AlAs3BIn (P3m1) by r2SCAN meta-GGA (remark: without LO-TO splitting) → highest phonon wavenumber at q = 0 (without LO–TO splitting) 624 cm^-1
Zn3In2O6 (R3m), +3% biaxial strain in the (0001) plane, other dimensions held by HSE06 hybrid DFT (remark: without LO-TO splitting) → highest phonon wavenumber at q = 0 (without LO–TO splitting) 617 cm^-1
Gd3RhZn2 (P4/mmm) by HSE06 hybrid DFT (remark: without LO-TO splitting) → highest phonon wavenumber at q = 0 (without LO–TO splitting) 136 cm^-1
SSeSi (Ima2), +2% biaxial strain parallel to (010) by rVV10 (remark: doubtful: it relaxed to a cell whose proportions differ from the given one's by over 8%; without LO-TO splitting) → highest phonon wavenumber at q = 0 (without LO–TO splitting) 537 cm^-1
L21 Fe2MnSi, uniaxial strain ε = +0.75% along [001] by r2SCAN meta-GGA (remark: without LO-TO splitting) → highest phonon wavenumber at q = 0 (without LO–TO splitting) 350 cm^-1
Ba2ScZrO6 (C2/m), on the lattice of Ba2YZrO6 by r2SCAN meta-GGA (remark: without LO-TO splitting) → highest phonon wavenumber at q = 0 (without LO–TO splitting) 668 cm^-1
Al3CuMo4 (P3m1) by SevenNet-l3i5 (machine-learned potential) (remark: without LO-TO splitting) → highest phonon wavenumber at q = 0 (without LO–TO splitting) 366 cm^-1
Al2GaP3 (P3m1), -3.6% biaxial strain parallel to (0001) by DFT (PBEsol) (remark: without LO-TO splitting) → highest phonon wavenumber at q = 0 (without LO–TO splitting) 464 cm^-1